α-quartz silica, germanium–potassium defect pair (Ge_Si–K_i), charge 0, spin 1/2, about C1 symmetry, nucleus: K with 8 O at 2.43 to 2.88 Å, part of the defect, 3.09 Å from the atom with the most spin; PBEsol on HSE06 geometries (remark: this charge is never the stable one; the isotropic part lacks core polarization); isotropic ³⁹K hyperfine coupling a: 1.48 MHz; axial ³⁹K hyperfine coupling b (A∥ = a + 2b): 0.10 MHz
decomposition of adsorbed Al(C2H5)3 to adsorbed Al(C2H5)2 and adsorbed C2H5 on Al/Ru-terminated RuAl(110); RPBE//rev-vdW-DF2 (remark: this method puts whole depositions too far uphill); reaction energy (each species adsorbed separately): -0.45 eV
β-Si3N4 (10-10) with surface densities of 4.5 nm⁻² for NH2 and 4.5 nm⁻² for NH, C atom (bonded to 3 H and Al; C-Al 1.98 Å) of intact adsorbed AlMe3, coverage 0.76 per nm²; HSE06 ΔSCF on r2SCAN+rVV10 geometries (remark: its lab check passed, but had no case like this); core-level C 1s binding energy (from the vacuum level of the adsorbate-free surface, calibrated to one measured line): 287.32 eV
In-Ga-Zn oxide (amorphous, 2:3:1 metal atomic ratio), O atom (bonded to 2 In and 1 Ga at 1.88 to 2.16 Å), defect-free, quenched sample 4; HSE06 on r2SCAN geometries (remark: such values missed their lab check; a learned potential made the glass); quadrupole coupling C_Q of ¹⁷O: 5.62 MHz
4H-SiC (P63mc), Ge on Si's site next to a vacancy of C, on the hexagonal site of Si and the quasi-cubic site of C, net spin 0 μB at charge +2 and 1 μB at charge +1; DD-r2SCAN (remark: such values missed their lab check); vertical emission energy if radiative (electron capture at charge +2): 1.25 eV; vertical photoionization energy (electron release from charge +1): 2.38 eV; vertical emission energy if radiative (hole capture at charge +1): 1.12 eV; vertical photoionization energy (hole release from charge +2): 2.25 eV
amorphous Hf2Si2O5N2, reaction Hf-N + H2 → Hf-H + H-N of one molecule with one Hf-N bond, at one 2.22 Å bond picked as typical, with the attacked Hf bonded to 3 O and 4 N, and the leaving N to 4 Hf at angles of 94°, 112° and 113° to the bond; r2SCAN+rVV10 (remark: not checked against measurements; a learned potential made the glass; the search is unsure in glasses with a metal; includes a lasting rearrangement of the glass); energy of the molecule beside the bond before it reacts (relative to the free gas and the empty glass): -0.29 eV
In-Ga-Zn oxide (amorphous, 3:2:1 metal atomic ratio), O atom (bonded to 1 In, 1 Ga and 1 Zn; 3.47 Å from the defect) at interstitial H (charge +1; as a hydroxyl; nearest metals Ga at 2.4 Å, In at 2.6 Å, Ga at 2.7 Å, Ga at 2.7 Å and In at 3.2 Å); HSE06 on r2SCAN geometries (remark: such values missed their lab check; a learned potential made the glass); quadrupole coupling C_Q of ¹⁷O: 4.97 MHz
elementary step Ni(CH2CHCH2)2(ads) → Ni(CH2CHCH2)(CH2CCH2)(ads) + H(ads) on SiCl-precovered (8.6 nm⁻²) δ-Ni2Si(100) with Ni termination, indexed in the b < a < c setting, 1.05 nm² cell; rev-vdW-DF2 (remark: this method puts whole depositions too far uphill; the surface itself rearranges; the layer rearranges into a lower form than its reference; an adsorbed state may be short-lived; the layer has a lower arrangement that the search missed); reaction energy (each species adsorbed separately): 1.48 eV
a layer of atomic N on the stepped Mo(321) surface, 5.4 N atoms/nm²; r2SCAN+rVV10 on rescaled rev-vdW-DF2 geometries (remark: the same calculation in rev-vdW-DF2 missed its lab check on pure metals); mean adsorption energy per N atom (N taken from gaseous NH3 minus 3/2 H2, negative if exothermic): -0.94 eV
amorphous GaZnO_x (Ga/Zn = 1/1), O atom (bonded to 2 Ga and 1 Zn; 3.44 Å from the defect) at interstitial H (charge -1; as a hydroxyl; nearest metals Zn at 2.2 Å, Zn at 2.5 Å, Ga at 2.7 Å, Ga at 2.8 Å and Ga at 3.0 Å); DFT (r2SCAN) (remark: not checked against measurements; a learned potential made the glass; metals trap two of the electrons; without the cell's charged background, about 0.2 eV higher per unit of positive charge; with the core hole its sign may differ); initial-state O 1s binding-energy shift (relative to its element's mean in the defect-free film): 0.09 eV; initial-state O 1s binding-energy shift (relative to the same atom without the defect): -0.02 eV
amorphous InGaO_x (In/Ga = 1/5), O atom (neighbours Ga at 1.88 Å (which has 5 O), Ga at 1.91 Å (4 O), Ga at 2.00 Å (4 O); 2.5 Å from the defect) at interstitial H (charge -1; as H on metal; nearest metals Ga at 1.6 Å, Ga at 2.3 Å, Ga at 2.4 Å, Ga at 2.8 Å and Ga at 3.0 Å); DFT (r2SCAN) (remark: not checked against measurements; a learned potential made the glass; usually not the lowest form at this charge; without the cell's charged background, about 0.2 eV higher per unit of positive charge; with the core hole its sign may differ); initial-state O 1s binding-energy shift (relative to its element's mean in the defect-free film): -0.43 eV; initial-state O 1s binding-energy shift (relative to the same atom without the defect): -0.62 eV
interstitial Mg in amorphous ZrSiO4, charge +2, mean over cells; HSE06 on r2SCAN geometries (remark: not checked against measurements; a learned potential made the glass); barrier to migrate 10 Å from its lowest site: 1.91 eV